Calculated properties

With r2SCAN, we obtain for tetragonal NiTaO₄ [I4̄m2, #119] (remark: doubtful: a missing or small moment may come from starting with too little spin, or none) an electronic density of states near the Fermi level (within about 0.4 eV) of 0.251 states/eV per atom and a frequency of the highest optical mode at Γ in the computed cell of 898.5 cm⁻¹.